DFT results

rutile titanium(IV) oxide (space group P42/mnm), Ga(Ti)–Ga(Ti) center, charge -2, atom: Ti with 6 O at 1.85 to 2.09 Å, 3.5 Å from the defect
functional: PBEsol ΔSCF on r2SCAN geometries
remark: such values missed their lab check, which had only other elements
binding-energy shift of the Ti 2p photoemission peak from its position in the defect-free material: -0.08 eV

beta-trisilicon tetranitride, Ti(Si)–Si(N) center, charge +1, on the N site with 3 Si at 1.73 Å, atom: Ti with 4 N at 1.86 to 2.50 Å and 1 Si at 2.43 Å, part of the defect
functional: HSE06 ΔSCF on r2SCAN geometries
remark: such values missed their lab check, which had only other elements
Ti 2p core-level shift with respect to Ti_Si in the 0 charge state: -0.60 eV